Simulation summary

With r2SCAN+rVV10//PBE0-D3(BJ), we obtain for the gas-phase reaction CF3CHO → CF2CO + HF (remark: not checked against measurements) a reaction enthalpy at 298 K of 198.6 kJ/mol.